1. 4H-silicon carbide, oxygen–oxygen defect pair (Oᵢ–Oᵢ), 4H polytype, charge +1, spin 1/2, about Cs symmetry, nucleus: C with 4 Si at 1.87 to 1.90 Å, 2.93 Å from the atom with the most spin, mean of 2 alike: r²SCAN on HSE06 geometries (remark: this charge is never the stable one; in a test radical the isotropic part was over 25% off the all-electron value) A_iso(¹³C) 14.6 MHz, b(¹³C) (where A∥ = a + 2b) 2.77 MHz